Relaxed structures from a DFT study of the aqueous cleavage of the Si-H bond of SiH(SiH3)(OH)-H (a cluster model of silicon) by OH⁻; 3 further explicit waters

They can include metastable forms and fragments. Learned potentials proposed many of the starting structures.

The reactants' complex (13 H, 5 O and 2 Si atoms, charge -1, singlet), relaxed in B3LYP-D4 in a continuum of water:
20
pbc="F F F"
O -0.085 0.55 0.341
Si -0.514 1.867 -0.484
Si -0.785 1.418 -2.786
H -1.805 2.462 -0.005
O 0.982 -2.517 1.847
O 1.982 0.124 1.901
O 0.138 -1.825 -0.768
O -1.436 -0.752 2.253
H 0.672 -2.456 0.917
H 0.489 2.977 -0.373
H 0.478 0.926 -3.408
H -1.822 0.374 -3.028
H -1.202 2.634 -3.545
H 1.438 -1.654 1.973
H 2.789 0.216 1.374
H 1.229 0.362 1.274
H -0.758 -2.125 -0.98
H 0.02 -0.897 -0.395
H -0.801 -1.484 2.35
H -1.009 -0.198 1.542

The products' complex (13 H, 5 O and 2 Si atoms, charge -1, singlet), relaxed in B3LYP-D4 in a continuum of water:
20
pbc="F F F"
O 1.367 0.813 0.272
Si 1.309 -0.624 0.978
Si -0.923 -1.162 1.552
H -2.363 2.017 -0.608
O 0.09 2.886 1.301
O 0.494 -1.859 -2.365
O 1.886 -1.873 0.025
O 0.238 0.841 -2.089
H 1.417 -1.973 -0.84
H 2.173 -0.721 2.195
H -1.558 -0.132 2.425
H -1.778 -1.272 0.333
H -1.047 -2.464 2.275
H 0.588 2.092 0.937
H -0.375 -2.275 -2.256
H 0.314 -0.882 -2.345
H -2.538 1.277 -0.571
H 0.717 3.32 1.896
H -0.678 1.121 -1.946
H 0.665 0.872 -1.169

An intermediate (13 H, 5 O and 2 Si atoms, charge -1, singlet), relaxed in B3LYP-D4 in a continuum of water:
20
pbc="F F F"
O -0.852 -0.146 -2.178
Si 0.777 -0.075 -1.301
Si 0.065 1.805 -0.045
H 0.499 -1.48 -0.895
O -1.147 -1.819 1.919
O 2.339 -0.24 -0.327
O 1.513 -0.896 2.126
O -2.61 -0.951 -0.339
H -1.085 0.664 -2.655
H 1.518 0.226 -2.566
H -0.748 2.765 -0.855
H -0.81 1.415 1.1
H 1.179 2.603 0.552
H -0.238 -1.447 1.921
H 2.899 0.551 -0.343
H -1.586 -1.471 1.112
H 1.879 -0.621 1.235
H 1.533 -0.092 2.665
H -2 -0.615 -1.059
H -3.125 -0.176 -0.068

An intermediate (13 H, 5 O and 2 Si atoms, charge -1, singlet), relaxed in B3LYP-D4 in a continuum of water:
20
pbc="F F F"
O 2.118 1.607 0.021
Si 0.893 1.431 -1.075
Si 0.75 -0.831 -1.731
H -1.944 0.452 0.639
O -3.194 -0.933 -1.037
O -0.586 -0.846 2.226
O 2.004 -0.064 2.124
O -0.557 1.974 -0.531
H 2.108 1.01 0.818
H 1.282 2.303 -2.211
H 1.984 -1.242 -2.458
H -0.406 -1.063 -2.641
H 0.596 -1.738 -0.562
H -2.634 -0.943 -1.829
H -0.662 -1.765 1.924
H -1.146 -0.318 1.567
H -2.68 -0.375 -0.382
H 1.053 -0.354 2.184
H -1.164 1.31 -0.009
H 2.185 0.384 2.964
